monoclinic HfO₂ (space group P2₁/c, #14), Ag substituting for Hf (AgHf), charge 0, spin 1/2, about C1 symmetry, nucleus: Ag with 4 O at 1.94 to 2.01 Å, part of the defect, 3.0 Å from the atom with the most spin
functional: r²SCAN on HSE06 geometries
remark: transition-metal guests' couplings missed their lab check
isotropic component of the silver-107 hyperfine tensor: 1.01 MHz
silver-107 anisotropic hyperfine interaction parameter b (with A∥ = a + 2b): -0.52 MHz

α-cristobalite SiO₂(101) with a single-silanol density of 4.9 nm⁻², band of the O-H stretch of OH bonded to Si (one mode per cell) at the reacting site before the step Hf-O-H* + ZrCl4 → Hf-O-ZrCl3* + HCl (earlier: HfCl4 binds at O-H and loses Cl as HCl, then H2O replaces the grafted group's Cl with OH, releasing HCl (three times)), cell area 1.6 nm²
functional: PBEsol
remark: not checked against measurements
out-of-plane IR intensity per cell: 6.7 km/mol